Calculated properties

Mg16Al12S [R3m]
functional: DFT (r2SCAN)
mean Bader basin volume (Mg): 8.1 Å³
mean Bader basin volume (Al): 34.5 Å³
mean Bader basin volume (S): 28.2 Å³

Hg2GeI6 [C2/m, No. 12]
functional: r2SCAN+rVV10
mean Bader basin volume (Hg): 27.8 Å³
mean Bader basin volume (Ge): 19.7 Å³
mean Bader basin volume (I): 44.8 Å³

LaTaN2 [R-3m]
functional: DFT (r2SCAN)
mean Bader basin volume (La): 18.6 Å³
mean Bader basin volume (Ta): 11.1 Å³
mean Bader basin volume (N): 12.0 Å³

ScPtCu2 [Pmmn]
functional: DFT (r2SCAN)
mean Bader basin volume (Sc): 9.8 Å³
mean Bader basin volume (Pt): 21.6 Å³
mean Bader basin volume (Cu): 13.5 Å³

VRhPd [I4mm]
functional: DFT (r2SCAN)
mean Bader basin volume (V): 9.6 Å³
mean Bader basin volume (Rh): 16.1 Å³
mean Bader basin volume (Pd): 16.5 Å³

Gd3CBr5 [P-1, No. 2]
functional: r2SCAN+rVV10
mean Bader basin volume (Gd): 17.9 Å³
mean Bader basin volume (C): 14.7 Å³
mean Bader basin volume (Br): 36.8 Å³

NiCo3Sb12 [R-3, No. 148]
functional: DFT (r2SCAN)
mean Bader basin volume (Co): 13.7 Å³
mean Bader basin volume (Ni): 14.1 Å³
mean Bader basin volume (Sb): 26.6 Å³

NbCuSi2 [P4/nmm]
functional: DFT (r2SCAN)
mean Bader basin volume (Nb): 13.9 Å³
mean Bader basin volume (Cu): 11.7 Å³
mean Bader basin volume (Si): 15.1 Å³